DFT results

When VNbO$_4$ [Pbcn] is calculated with WC (remark: doubtful: it includes the strain energy of another functional's geometry), the formation energy is -2.68 eV/atom.